[vdW-DF2] MeNH2 adsorbed on Ir(111), with a quarter layer of O in fcc hollows (2×2), non-dissociative adsorption, θ = 0.98 nm⁻²: shortest N(adsorbate)-Ir(surface) bond length = 2.26 angstrom